First-principles data

rev-vdW-DF2 gives atomic Si adsorbed on Si-terminated MnP-type RhSi(011) (axes b < a < c) precovered with 12.6 Si per nm² (1.58 nm² cell) (remark: this method missed its lab check on clean surfaces; the surface itself rearranges; the search may have missed a lower arrangement of the layer) an energy of formation from SiH4(g) and H2(g) of -0.13 eV and a weakening of adsorption relative to the clean surface (positive if weaker) of 0.44 eV.

hybrid DFT (HSE06) gives a Ga vacancy near the interface between Al2SiO5 and GaN(0001) (4.1 Å into the GaN from interface 2, the N face, (000-1), of GaN against Al2SiO5, at a site bonded to 4 N, Fermi level at the VBM of GaN, against α-Ga) (remark: one site in one model; a hybrid's energy for a metal is a doubtful reference; not checked against measurements) an E_f (q = +1) of 6.84 eV, an E_f (q = 0) of 7.80 eV, an E_f (q = -1) of 9.33 eV and an E_f (q = -2) of 11.24 eV.

DD-PBE0 gives amorphous gallium zinc oxide (Ga:Zn = 5:1 in atomic ratio) with interstitial chlorine (at a site where it rests at charge -1 as a chloride ion, with Cl bonded to Zn at 2.35 Å, Ga at 2.52 Å, Fermi level at the conduction band minimum, against ½Cl2) (remark: a learned potential made the glass; not checked against measurements; one site in one model; includes a lasting rearrangement of the glass) an E_f (q = -1) of -1.58 eV.

DFT (r2SCAN) predicts that an H interstitial near the interface of fully strained Al0.25Ga0.75As on GaAs(001) (5.6 Å into the Al0.25Ga0.75As from interface 1, bonded to 1 As + 1 Ga at charge +1, bonded to 1 Al at charge -1, Fermi level at the VBM of GaAs, against H2 molecules) (remark: one site in one model; its depth differs with its charge; not checked against measurements) has an E_f (q = -1) of 1.91 eV.